First-principles data

F in hcp Ru at the symmetric tilt grain boundary with boundary plane (20-21) and rotation axis [1-210], one impurity atom per 0.72 nm²
functional: RPBE
remark: the same calculation in r2SCAN missed its lab check
E_seg at the most favorable segregation site, relative to a substitutional site in bulk Ru (negative if bound): -1.53 eV